DFT results

gas-phase ligand substitution of ZrF4 with SiH3N(CH3)2, giving Zr(N(CH3)2)F3 and releasing SiH3F | ωB97X-D3(BJ) | R_Zr–F (reacting bond in reactant 1): 1.90 Å | Zr-F Mayer BO (reacting bond, reactant 1): 0.92 | q_Hirshfeld(Zr) in the first reactant: 1.06 e | r(Si-N) for the reacting bond of reactant 2: 1.72 Å | MBO of the reacting Si–N bond in reactant 2: 1.11 | q_Hirshfeld(Si) in reactant 2: 0.34 e